Calculated properties

Cr23C6-type Fe23B6 in Fm-3m; r2SCAN meta-GGA; ΔEf -0.1 eV/atom